Calculated properties

Crystal & Case & Theory & Remark & Oxygen-17 quadrupolar coupling C_Q [MHz] \\
\hline
a-InGaZnO$_{4}$ (cooling rate 3 K/ps) & O atom (bonded to 1 Ga and 3 Zn; 3.42 Å from the defect) at an O vacancy (charge +2; the missing O was bonded to 2 In and 1 Ga; nearest metals In at 2.5 Å, In at 2.6 Å, Ga at 2.6 Å, Ga at 3.2 Å and Zn at 3.2 Å) & HSE06 on r2SCAN geometries & such values missed their lab check; a learned potential made the glass & -2.40 \\